Computed values

CaMn2SnO6 (R3); HSE06; computed E_g^dir: 1.88 eV; computed electronic band gap E_g with SOC included: 1.64 eV
Cs2Ac2IrO7 (R-3c); r²SCAN; computed E_g^dir: 0.96 eV; computed electronic band gap E_g with SOC included: 0.73 eV
CsBaCrF6 (Imma); HSE06; computed E_g^dir: 4.69 eV
SrDyIO6 (P-31c); HSE06 (remark: 4f levels left out); computed E_g^dir: 4.63 eV; computed electronic band gap E_g with SOC included: 4.53 eV; computed SOC-corrected minimum direct gap: 4.61 eV